First-principles data

| formula | space group | theory | enthalpy of formation [eV atom⁻¹] |
|---|---|---|---|
| SrPtO3 | #194 | r²SCAN | -1.6 |